Simulation summary

Crystal & Space group & Method & net magnetic moment μ [Bohr magnetons per atom] \\
\hline
VSnS$_4$ & P2/m & optB88-vdW & 0.12 \\